Computed values

| Compound | Space group | System | Method | Remark | Result |
|---|---|---|---|---|---|
| Hg4Zn4S5Se3 | Cm | - | WC | - | hole effective mass (harmonic mean over directions) 0.222 m_0 |
| defect chalcopyrite cadmium gallium telluride | - | - | DFT (PBEsol) | - | hole effective mass (harmonic mean over directions) 0.195 m_0 |
| Zn4S3Te | Cm | -3% biaxial strain in the (001) plane | GLLB-SC | doubtful | hole effective mass (harmonic mean over directions) 0.368 m_0 |
| Si2GeN4 | P2_1/m | +1% uniaxial strain along [010] | DFT (PBE) | - | hole effective mass (harmonic mean over directions) 1.064 m_0 |
| WMo3S3Te5 | Pm | - | DFT (PBE) | - | hole effective mass (harmonic mean over directions) 2.116 m_0 |
| cadmium magnesium zinc sulfide (Cd2MgZnS4) | P222_1 | - | PBE+D3 | - | hole effective mass (harmonic mean over directions) 0.438 m_0 |
| MgCdZnO3 | Cm | +0.5% biaxial strain in the (001) plane | DFT-LDA | - | hole effective mass (harmonic mean over directions) 0.530 m_0; energy relative to the unstrained structure 0.274 meV/atom; mean in-plane normal stress in the tension-positive convention 0.683 GPa |
| strontium lead tin oxide (SrPbSn2O6) | I-42m | - | DFT (PBE) | - | hole effective mass (harmonic mean over directions) 1.291 m_0 |
| PbCaHfSnO6 | F-43m | - | DFT (PBEsol) | doubtful | hole effective mass (harmonic mean over directions) 1.387 m_0 |
| gallium aluminum phosphide (GaAl2P3) | P3m1 | -0.5% biaxial strain in the (11-20) plane | DFT (PBEsol) | - | hole effective mass (harmonic mean over directions) 0.286 m_0; energy relative to the unstrained structure 0.609 meV/atom; mean in-plane normal stress in the tension-positive convention -0.897 GPa |
| paraelectric lithium niobate | R-3c | at 8 GPa | DFT (PBE) | doubtful | hole effective mass (harmonic mean over directions) 1.665 m_0 |
| LaYLu2O6 | Pm | +2% uniaxial strain along [100], other dimensions held | revPBE | - | hole effective mass (harmonic mean over directions) 1.093 m_0 |
| cesium lithium selenide (CsLiSe2) | P6_3/mmc | - | PBE+D4 | - | hole effective mass (harmonic mean over directions) 0.997 m_0 |
| scandium indium aluminum nitride (Sc2In2Al3N7) | Cm | -1.5% biaxial strain in the (001) plane | DFT (PBEsol) | doubtful: the cells may differ in a second way, such as a distortion that only some of them made, so their differences needn't come from the stated change | hole effective mass (harmonic mean over directions) 0.723 m_0; energy relative to the unstrained structure 4.374 meV/atom; mean in-plane normal stress in the tension-positive convention -1.957 GPa |
| barium strontium zirconium oxide (BaSrZr2O6) | Fm-3m | - | DFT (PBE) | doubtful | hole effective mass (harmonic mean over directions) 1.288 m_0 |
| TaVO5 | Cm | +4.5% uniaxial strain along [100] | DFT (PBEsol) | - | hole effective mass (harmonic mean over directions) 2.360 m_0; energy relative to the unstrained structure 15.63 meV/atom; axial stress under uniaxial loading (tensile positive) 8.817 GPa |